Simulation summary

1. amorphous Ga-Zn mixed oxide with a molar Ga-to-Zn ratio of 2:1, Ga atom (bonded to 4 O; to 5 O without the defect; 2.55 Å from the defect) at an O vacancy (charge +2; the missing O was bonded to 2 Ga and 1 Zn; nearest metals Zn at 1.7 Å, Ga at 2.2 Å, Ga at 2.6 Å, Ga at 3.1 Å and Zn at 3.1 Å): LAK on r2SCAN geometries (remark: such values missed their lab check; a learned potential made the glass; includes a lasting rearrangement of the glass) C_Q(⁷¹Ga) 21.6 MHz